First-principles data

According to r²SCAN+rVV10, marcasite FeTe₂ has a calculated density of 8.23 g cm⁻³, a signed distance to the hull of all other phases (positive above) of -35 meV per atom and an E_coh of 3.41 eV/atom. When FeTe2 (Pnnm) is measured, the density is 8.092 g/cm³ (frohbergite, 298 K, X-ray cell volume) and the cohesive energy is 3.02 eV per atom (atomization enthalpy at 298 K, from formation enthalpy).

According to r²SCAN, Sc2B2O5F2 (I-42m) has a calculated density of 2.98 g cm⁻³, a signed distance to the hull of all other phases (positive above) of 103 meV per atom and an E_coh of 6.62 eV/atom.

According to PBEsol, intermetallic BaPt (No. 194) has a calculated density of 9.44 g cm⁻³ and a total DOS at the Fermi energy of 0.24 per eV per atom.

According to r²SCAN+rVV10, SbSiTe3 (R-3) has a calculated density of 5.46 g cm⁻³, a signed distance to the hull of all other phases (positive above) of -37 meV per atom and an E_coh of 3.16 eV/atom.

At the r²SCAN level, the strontium arsenide SrAs (No. 194) shows a calculated density of 4.35 g cm⁻³, a signed distance to the hull of all other phases (positive above) of 19 meV per atom and an E_coh of 3.61 eV/atom.

At the r²SCAN+rVV10 level, Cs₂GeTeSe₂ (No. 12) shows a calculated density of 4.41 g cm⁻³, a signed distance to the hull of all other phases (positive above) of 4 meV per atom and an E_coh of 3.24 eV/atom.

At the r²SCAN+rVV10 level, Cs₂SF₆ (No. 164) shows a calculated density of 4.29 g cm⁻³, a signed distance to the hull of all other phases (positive above) of 52 meV per atom and an E_coh of 3.40 eV/atom.

According to r²SCAN, the potassium copper phosphide KCuP (No. 187) has a calculated density of 3.28 g cm⁻³, a signed distance to the hull of all other phases (positive above) of 92 meV per atom, an E_coh of 3.04 eV/atom and a total DOS at the Fermi energy of 0.63 per eV per atom.